Calculated properties

Within PBEsol, tetragonal VAl3 (vanadium trialuminide) (I4/mmm, tetragonal) (tI8 D0₂₂, shear loading on (001) toward [010], all other stresses relaxed) (remark: past the first instability in r2SCAN) is found to have a true shear stress (at 24.5% shear strain) of 17.4 GPa, a true shear stress (at 26.3% shear strain) of 17.5 GPa, a true shear stress (at 28% shear strain) of 17.4 GPa and a true shear stress (at 28.9% shear strain) of 17.0 GPa.
Re (P63/mmc) (in shear on (10-10) along [-12-10], other stresses relaxed) was studied in PBEsol (remark: in r2SCAN the structure is unstable, or nearly so, even before it's strained), where its true shear stress (at 17.5% shear strain) equals 16.4 GPa, its true shear stress (at 19.2% shear strain) equals 15.9 GPa and its true shear stress (at 21% shear strain) equals 15.5 GPa.
hexagonal ZnS (zinc sulfide) (P63mc, hexagonal) (wurtzite phase, under pure shear stress on the (0001) plane in the [1-100] direction) was studied in RPBE, where its true shear stress (at 33.2% shear strain) equals 5.25 GPa.
Within r²SCAN, hexagonal Pd2Si (palladium silicide) (P-62m, hexagonal) (Fe2P structure, sheared on the (01-10) plane in the [0001] direction, all other stresses zero) is found to have a true shear stress (at 1.4% shear strain) of 1.45 GPa, a true shear stress (at 3.5% shear strain) of 3.58 GPa and a true shear stress (at 7% shear strain) of 6.95 GPa.